Computed values

crystal & space group & system & theory & result \\
\hline
tetragonal GePRu$_2$Sr & I4mm & ruthenium-site palladium (Pd$_{Ru}$), on 1 of 10 sublattice sites & HISS+SOC & near-Fermi-level density of states (DOS, window half-width ≈ 0.4 eV) 0.266 states/eV per atom \\
tetragonal In$_2$Nb$_3$Ta$_3$ & I4mm & - & HSE & near-Fermi-level density of states (DOS, window half-width ≈ 0.4 eV) 0.437 states/eV per atom; mixing energy relative to Ta$_3$In and Nb$_3$In in the P4/mmm structure -5.328 meV per atom \\
tetragonal Hf$_2$N$_4$NbZr & P4/mmm & neutral missing nitrogen atom (v$_{N}$) (next to 4 Hf and 2 Zr), 32-atom host supercell & r²SCAN & near-Fermi-level density of states (DOS, window half-width ≈ 0.4 eV) 0.375 states/eV per atom \\
orthorhombic CuSn$_2$ & Pnma & - & GGA-PBEsol & near-Fermi-level density of states (DOS, window half-width ≈ 0.4 eV) 0.403 states/eV per atom \\
tetragonal AgBaGaGe$_2$ & I$\bar{4}$m2 & gallium-site zinc (Zn$_{Ga}$), on 1 of 5 sublattice sites & GGA-PBEsol & near-Fermi-level density of states (DOS, window half-width ≈ 0.4 eV) 0.278 states/eV per atom \\
tetragonal Hf$_3$Si$_2$ & P4/mbm & silicon-site aluminum (Al$_{Si}$), on 1 of 12 sublattice sites & OFR2 & near-Fermi-level density of states (DOS, window half-width ≈ 0.4 eV) 0.668 states/eV per atom \\
tetragonal Ca$_6$Cu$_2$N$_4$OS & I4/mmm & - & HISS & near-Fermi-level density of states (DOS, window half-width ≈ 0.4 eV) 0.381 states/eV per atom \\
tetragonal Au$_4$InSrZn & I$\bar{4}$m2 & neutral gold-on-indium antisite (Au$_{In}$), 28-atom host supercell & GGA-PBEsol & near-Fermi-level density of states (DOS, window half-width ≈ 0.4 eV) 0.330 states/eV per atom \\
Co4PtNi15 & P4/mmm & - & rVV10 & near-Fermi-level density of states (DOS, window half-width ≈ 0.4 eV) 1.399 states/eV per atom; spin polarization near E$_F$ -65.71 %; maximum spin magnetic moment on a single atom 1.692 μB \\
tetragonal SiTaTe & P4/nmm & tellurium-site bromine (Br$_{Te}$), on 1 of 8 sublattice sites & LDA & near-Fermi-level density of states (DOS, window half-width ≈ 0.4 eV) 0.472 states/eV per atom \\
monoclinic Cu$_4$W & C2/m & - & r²SCAN & near-Fermi-level density of states (DOS, window half-width ≈ 0.4 eV) 0.434 states/eV per atom \\
orthorhombic AgPd$_{14}$Rh & Amm2 & neutral silver-on-palladium antisite (Ag$_{Pd}$) (site 3 of 7), 48-atom host supercell & GGA-PBEsol & near-Fermi-level density of states (DOS, window half-width ≈ 0.4 eV) 1.615 states/eV per atom; spin polarization near E$_F$ -2.88 %; total spin moment m$_s$ of the cell 3.305 μB; maximum spin magnetic moment on a single atom 0.245 μB \\
Cu3Zn & C2/m & neutral Cu-on-Zn antisite, 32-atom cell & vdW-DF-C09 & near-Fermi-level density of states (DOS, window half-width ≈ 0.4 eV) 0.266 states/eV per atom \\
monoclinic Cu$_9$Mg$_2$Sc & C2/m & neutral copper-on-magnesium antisite (Cu$_{Mg}$), 36-atom host supercell & GGA-PBEsol & near-Fermi-level density of states (DOS, window half-width ≈ 0.4 eV) 0.465 states/eV per atom \\
FePtNi2 & I-4m2 & - & GGA-PBEsol & near-Fermi-level density of states (DOS, window half-width ≈ 0.4 eV) 1.059 states/eV per atom; spin polarization near E$_F$ -34.92 %; Hill-averaged shear modulus G$_H$ 98.14 GPa; polycrystalline Young's modulus (Hill) 257.9 GPa; elastic tensor component C$_{11}$ 308.8 GPa; elastic tensor component C$_{12}$ 192.9 GPa \\
TaCoTe2 & P21/c & - & LDA & near-Fermi-level density of states (DOS, window half-width ≈ 0.4 eV) 0.724 states/eV per atom \\